First-principles data

PBE+D3 predicts that Hg<sub>3</sub>S<sub>2</sub>Se [Cm] has a formation energy of -0.20 eV/atom.
PET-MAD-S 1.6 (machine-learned potential) gives In<sub>2</sub>GaAl<sub>3</sub>P<sub>6</sub> (indium gallium aluminum phosphide) [P31m] a formation energy of -0.56 eV/atom.
r2SCAN gives YScSiO<sub>5</sub> [C2] a formation energy of -3.61 eV/atom.
rev-vdW-DF2 predicts that ordered SnSb<sub>2</sub>S<sub>1.5</sub>Te<sub>2.5</sub> [Pm] has a formation energy of -0.23 eV/atom.